Computed values

With r2SCAN, we obtain for Bi1 Gd6 O12 (space group R-3, #148) a mean Bader basin volume (Gd) of 14.5 Å³, a mean Bader basin volume (Bi) of 13.0 Å³ and a mean Bader basin volume (O) of 14.6 Å³. With r2SCAN, we obtain for SrAuSn2 (space group P21/m) a nearest neighbours (Au–Sn) of 2.68 Å and a nearest neighbours (Sr–Au) of 3.42 Å.